Calculated properties

* CsKH2O2 (P1): r2SCAN+D3(BJ) (remark: doubtful: it includes the strain energy of another functional's geometry) mixing energy relative to KHO and CsHO in the Cmc21 structure 30.88 meV/atom
* Cs3KH4O4 (P1): r2SCAN+D3(BJ) (remark: doubtful: it includes the strain energy of another functional's geometry) mixing energy relative to KHO and CsHO in the Cmc21 structure 17.71 meV/atom